DFT results

When Ir at a Σ = 19 (116)[1$\bar{1}$0] symmetric tilt GB in body-centred cubic Mo (Mo substitutional site, 1.6 Å off the boundary plane, 1 solute/0.61 nm²) is calculated with r²SCAN (remark: this method missed its lab check), the segregation energy from a substitutional site in bulk Mo (negative if bound) is -0.78 eV.